First-principles data

We ran rVV10 on SnHgSeTe [Pm] (+0.8% biaxial strain in the (100) plane) and found that its ΔE vs. the undeformed cell is 0.536 meV per atom and its avg. in-plane stress (+ = tension) is 0.367 GPa. When HfO2 [Pca21] (-1.6% uniaxial strain along [010]) is calculated with PET-MAD-S 1.6 (machine-learned potential), the ΔE vs. the undeformed cell is 3.083 meV per atom and the uniaxial stress (tension positive) is -5.436 GPa. We ran DFT (PBEsol) on MgZn$_{2}$O$_{3}$ [I-4m2] (+1% biaxial strain in the (100) plane, other dimensions held) and found that its ΔE vs. the undeformed cell is 2.002 meV per atom and its avg. in-plane stress (+ = tension) is 2.966 GPa. We ran DFT (PBEsol) on Ge$_{5}$Si$_{9}$ [R3m] (-1% biaxial strain in the (10-10) plane) and found that its ΔE vs. the undeformed cell is 2.576 meV per atom and its avg. in-plane stress (+ = tension) is -1.962 GPa. When NaSb [P4/mmm] (+2% biaxial strain in the (001) plane) is calculated with PET-OMat-S (machine-learned potential), the ΔE vs. the undeformed cell is 4.178 meV per atom and the avg. in-plane stress (+ = tension) is 1.315 GPa. When Cu$_{2}$H$_{2}$OS [Pm] (+1.6% biaxial strain in the (001) plane, other dimensions held) is calculated with MACE-MPA-0 (machine-learned potential), the ΔE vs. the undeformed cell is 1.963 meV per atom and the avg. in-plane stress (+ = tension) is 1.557 GPa. When MgZnO2 [R3m] (-1.5% biaxial strain in the (0001) plane) is calculated with DFT (PBE), the ΔE vs. the undeformed cell is 4.524 meV per atom and the avg. in-plane stress (+ = tension) is -3.815 GPa. When MnP-type NiSi (-1.5% biaxial strain in the (001) plane) is calculated with GFN1-xTB (tight binding) (remark: doubtful: it relaxed to a cell whose proportions differ from the given one's by over 8%), the ΔE vs. the undeformed cell is 2.452 meV per atom and the avg. in-plane stress (+ = tension) is -1.660 GPa. We ran MACE-MPA-0 (machine-learned potential) on a two-dimensional (2D) nanosheet of GeBi$_{2}$Te$_{4}$ (+1% biaxial strain in its plane) and found that its ΔE vs. the undeformed cell is 1.275 meV per atom and its mean in-plane stress (σ$_{xx}$ + σ$_{yy}$)/2 (negative in compression) is 0.855 N/m. We ran MEAM (force field) on MnFeNi6 [P4/mmm] (+3.6% uniaxial strain along [001]) and found that its ΔE vs. the undeformed cell is 6.290 meV per atom and its uniaxial stress (tension positive) is 5.061 GPa. When MoSeTe [P-6m2] (+0.75% biaxial strain in the (0001) plane) is calculated with rev-vdW-DF2, the ΔE vs. the undeformed cell is 1.332 meV per atom and the avg. in-plane stress (+ = tension) is 1.303 GPa. When Zr$_{2}$TiGeO$_{8}$ [Cm] (+2% biaxial strain in the (100) plane) is calculated with PET-OMAD-S (machine-learned potential), the ΔE vs. the undeformed cell is 6.520 meV per atom and the avg. in-plane stress (+ = tension) is 3.908 GPa. When HfGe2Si3N8 [Cm] (+2.4% uniaxial strain along [001]) is calculated with DFT (PBEsol), the ΔE vs. the undeformed cell is 6.396 meV per atom and the uniaxial stress (tension positive) is 8.717 GPa. We ran SevenNet-l3i5 (machine-learned potential) on ordered Mg$_{0.5}$Cd$_{0.5}$S [R-3m] (-0.8% uniaxial strain along [11-20]) and found that its ΔE vs. the undeformed cell is 0.358 meV per atom and its uniaxial stress (tension positive) is -0.739 GPa. When L10 FeNi [P4/mmm] (+2% biaxial strain in the (001) plane) is calculated with PET-OMat-S (machine-learned potential), the ΔE vs. the undeformed cell is 5.332 meV per atom and the avg. in-plane stress (+ = tension) is 3.685 GPa. When ordered Li$_{0.8}$Na$_{0.2}$F [I4/mmm] (+1.12% shear strain between [001] and [100]) is calculated with PET-OMAD-S+D3(BJ) (machine-learned potential), the ΔE vs. the undeformed cell is 0.144 meV per atom and the shear stress is 0.452 GPa. When Zr$_{4}$C$_{3}$N [R-3m] (+1.6% biaxial strain in the (10-10) plane, other dimensions held) is calculated with MACE-MPA-0 (machine-learned potential), the ΔE vs. the undeformed cell is 12.84 meV per atom and the avg. in-plane stress (+ = tension) is 9.385 GPa. We ran MACE-MPA-0 (machine-learned potential) on MnFe$_{2}$Co$_{2}$ [Fmmm] (+0.75% biaxial strain in the (001) plane) (remark: doubtful: it relaxed to a cell whose proportions differ from the given one's by over 8%) and found that its ΔE vs. the undeformed cell is 0.941 meV per atom and its avg. in-plane stress (+ = tension) is 1.734 GPa. We ran GFN1-xTB (tight binding) on Ga$_{4}$P$_{3}$N [Cm] (+1.2% biaxial strain in the (010) plane) and found that its ΔE vs. the undeformed cell is 2.609 meV per atom and its avg. in-plane stress (+ = tension) is 1.700 GPa. When CdSbS$_{2}$Br [C2/m] (-1.5% uniaxial strain along [100]) is calculated with DFT (PBEsol), the ΔE vs. the undeformed cell is 0.747 meV per atom and the uniaxial stress (tension positive) is -0.654 GPa. When GeSi5N8 [I-4] (+3% biaxial strain in the (001) plane) is calculated with SevenNet-l3i5 (machine-learned potential), the ΔE vs. the undeformed cell is 19.31 meV per atom and the avg. in-plane stress (+ = tension) is 10.25 GPa. We ran PBE+D3(BJ) on chalcopyrite ZnSnP$_{2}$ [I-42d] (-3% uniaxial strain along [001]) and found that its ΔE vs. the undeformed cell is 3.839 meV per atom and its uniaxial stress (tension positive) is -1.976 GPa. When alpha-quartz SiO$_{2}$ (-0.5% biaxial strain in the (0001) plane) is calculated with non-SCC DFTB (tight binding), the ΔE vs. the undeformed cell is 0.148 meV per atom and the avg. in-plane stress (+ = tension) is -0.379 GPa. We ran DFT (PBE) on Cd4Al6O12S [I-43m] (-2% uniaxial strain along [111]) and found that its ΔE vs. the undeformed cell is 2.057 meV per atom and its uniaxial stress (tension positive) is -1.992 GPa. When Cd$_{2}$HgSTe$_{2}$ [Imm2] (+1.6% uniaxial strain along [001], other dimensions held) is calculated with DFT (r2SCAN), the ΔE vs. the undeformed cell is 1.108 meV per atom and the uniaxial stress (tension positive) is 0.850 GPa. We ran DFT (PBEsol) on ordered In$_{0.5}$Al$_{0.5}$Bi [R3m] (+1.6% biaxial strain in the (0001) plane) and found that its ΔE vs. the undeformed cell is 3.967 meV per atom and its avg. in-plane stress (+ = tension) is 1.181 GPa. When La$_{2}$YLuO$_{6}$ [Pm] (+1.5% uniaxial strain along [100]) is calculated with MACE-MPA-0 (machine-learned potential), the ΔE vs. the undeformed cell is 1.023 meV per atom and the uniaxial stress (tension positive) is 1.482 GPa. We ran PET-MAD-S 1.6 (machine-learned potential) on CuO [P42/mmc] (+0.8% biaxial strain in the (001) plane) and found that its ΔE vs. the undeformed cell is 0.776 meV per atom and its avg. in-plane stress (+ = tension) is 1.474 GPa. When CoNiGeSi [Pm] (+1% uniaxial strain along [001]) is calculated with MACE-MPA-0 (machine-learned potential), the ΔE vs. the undeformed cell is 0.378 meV per atom and the uniaxial stress (tension positive) is 0.982 GPa. When ordered In$_{0.5}$Ga$_{0.5}$N [Pmn2$_{1}$] (+2% uniaxial strain along [010]) is calculated with GFN1-xTB (tight binding), the ΔE vs. the undeformed cell is 2.060 meV per atom and the uniaxial stress (tension positive) is 2.203 GPa. When ordered MoS$_{0.5}$Se$_{0.5}$Te [P3m1] (-1.5% biaxial strain in the (0001) plane) is calculated with SevenNet-0+D3(BJ) (machine-learned potential), the ΔE vs. the undeformed cell is 5.992 meV per atom and the avg. in-plane stress (+ = tension) is -3.042 GPa. We ran rigid-ion Morse (force field) on Mg$_{5}$ZnO$_{6}$ [C2/m] (+1.5% biaxial strain in the (010) plane) and found that its ΔE vs. the undeformed cell is 4.498 meV per atom and its avg. in-plane stress (+ = tension) is 4.959 GPa.